{"compound": "RbCdBiI6", "space_group": "P312, trigonal", "system": "at 1.5 GPa", "method": "r²SCAN", "calculated minimum direct band gap [eV]": 3.013}